DFT results

Task: estimate the HSE06-D3(BJ) on r²SCAN+rVV10 geometries result for one H2 molecule on free-standing monolayer h-BN with a triangular nine-atom hole (six B and three N) whose 9 rim atoms each carry one H (in its physisorption well).
Answer: computed E$_{gap}$(Γ) for a sheet supercell of 96 atoms 5.40 eV